{"formula": "TiVC2", "sg": "P-6m2", "xc": "PBEsol", "ΔHf [eV per atom]": -0.5}